First-principles data

| Compound | System | Theory | Remark | Result |
|---|---|---|---|---|
| the aqueous oxidation of the Si-Si bond of SiF3-SiH3 (a cluster model of silicon) by H2O2 with F⁻ | 3 further explicit waters, etchant at 1 mol/L, its parts already together, multistep oxidation | DLPNO-CCSD(T)/CBS//B3LYP-D4 plus ωB97M-V/SMD solvation | this method missed its lab check; no saddle was found, so a constrained structure stands in for it | ΔG_TS1 relative to the sum of the isolated reactants (Si–F bond making, T = 25 °C) 27.4 kJ mol⁻¹ |
| aqueous Al(OH)F(H2O)-OAl(OH)2(H2O) + HF + H3O⁺ reaction (Al–O cleavage, Al2O3 cluster model) | via initial addition of the incoming ligand to the metal, 1 M etchant as a preformed complex, 3 added explicit waters | r2SCAN-D4/SMD//B3LYP-D4 | this method missed its lab check; includes the metal's uptake of water; the metal may hold too few waters; forms with a further bridge, which can be much lower, were left out | ΔG_TS1 relative to the sum of the isolated reactants (Al–F bond making, T = 25 °C) -58.0 kJ mol⁻¹; G(TS2) − G(separated reactants) for the Al–O bond-breaking step at 25 °C -67.2 kJ mol⁻¹; G(product complex) − G(separated reactants) at 25 °C -89.3 kJ mol⁻¹ |
| Zr–O bond cleavage in Zr(OH)3-OZr(OH)3 (a cluster model of ZrO2) by H2SO4 in aqueous solution | via initial addition of the incoming ligand to the metal, 1 M etchant as a preformed complex, 3 added explicit waters | ωB97M-V/SMD//B3LYP-D4 | this method missed its lab check; includes the metal's uptake of water; the metal may hold too few waters; forms with a further bridge, which can be much lower, were left out | ΔG_TS1 relative to the sum of the isolated reactants (Zr–O bond making, T = 25 °C) -107.6 kJ mol⁻¹; Gibbs energy of the 2nd intermediate with respect to the infinitely separated reactants at 25 °C (bond retained, new group other than water coordinated to the metal) -161.5 kJ mol⁻¹; Gibbs free energy of the third intermediate (bond intact, new non-water ligand on the metal) relative to the separated reactants at 25 °C -126.1 kJ mol⁻¹ |
| Si–N bond-breaking reaction between H3PO4 and SiF3-NHSiH3 (silicon nitride in the cluster approximation) under aqueous conditions | associative pathway, 4 additional explicit waters, etchant concentration 1 mol/L | PBE0-D3(BJ)/SMD//B3LYP-D4 | this method missed its lab check | ΔG_TS1 relative to the sum of the isolated reactants (Si–O bond making, T = 25 °C) 23.1 kJ mol⁻¹; free energy of intermediate 1 (adduct) at 25 °C with respect to the separated reactants -3.0 kJ mol⁻¹; ΔG of TS2 vs. separated reactants (H transfer, 25 °C) 13.8 kJ mol⁻¹; free energy of intermediate 2 (an adduct) with respect to the isolated reactants at 25 °C -7.8 kJ mol⁻¹; ΔG(TS3, Si–O formation) vs. separated reactants at 25 °C 13.4 kJ mol⁻¹; G(INT3, adduct) − G(separated reactants) at 25 °C -32.5 kJ mol⁻¹ |